Formula, Space group, Method, N(E) within ~0.2 eV of EF [states/eV per atom]
Pt7Pd2, No. 189, WC, 1.863